First-principles data

When MgZrPt (Pnma) is calculated with r2SCAN, the reflectance (450 nm) is 50 %, the reflectance (550 nm) is 57 %, the reflectance (633 nm) is 59 % and the reflectance (650 nm) is 59 %.